We ran N12-SX on MgSnS2 [No. 129] and found that its theoretical bandgap is 1.2 eV.
When Si3GeSn2 [No. 156] is calculated with vdW-DF2, the D(E) averaged from about 0.4 eV below to about 0.4 eV above E_F is 0.163 states/eV per atom.
We ran DFT (r2SCAN) on Fe6CoSi [P4/mmm] (+1.5% biaxial strain in the (110) plane, other dimensions held) and found that its D(E) averaged from about 0.2 eV below to about 0.2 eV above E_F is 0.660 states/eV per atom, its spin polarisation in the vicinity of the Fermi level is -46.96 % and its highest spin moment of any atom is 2.599 μB.
We ran DFT (PBEsol) on Cs2Cu2HfTe4 [C222] and found that its optical absorption threshold at 10 per micron is 1.898 eV, its reflectivity R(λ = 589 nm) is 37.94 %, its refractive index at 589 nm is 3.816, its extinction coefficient at 589 nm is 1.184, its refractive index at 193 nm is 1.990 and its extinction coefficient at 193 nm is 1.872.
When Fe2Mn [No. 63] is calculated with DFT (PBEsol), the θ_D^el is 663.7 K.
We ran DFT (PBEsol) on Sc3Au2Zn4 [No. 12] and found that its enthalpy of formation is -0.6 eV atom⁻¹.
Measurements on ZrO2 (phase not stated) find a formation enthalpy of -258.2 kcal/mol (298 K). We ran DFT (r2SCAN) on anatase-type ZrO2 [I41/amd] (remark: doubtful: it includes the strain energy of another functional's geometry) and found that its enthalpy of formation is -3.7 eV atom⁻¹.
We ran DFT (PBEsol) on LiIn2Se3I [No. 8] and found that its volume is 29 Å³ per atom.